Computed values

When the gas-phase reaction ZnH2 + H2O → ZnH(OH) + H2 is calculated with PBE0-D3(BJ) (remark: not checked against measurements; the barrier from the reactants' complex may be much higher), the HTS − ΣH(separated reactants) at 298 K, one step is 60.9 kJ/mol and the ΔS‡ (298 K, 1 bar), one step, relative to separated reactants is -114 J/(mol K).
When the gas-phase reaction Mg(NEtMe)2 → MgH(NEtMe) + MeN=CHMe is calculated with CCSD(T)//PBE0-D3(BJ) (remark: not checked against measurements; the saddle lies below the separated products), the ΔH‡ (298 K), one step is 121.1 kJ/mol.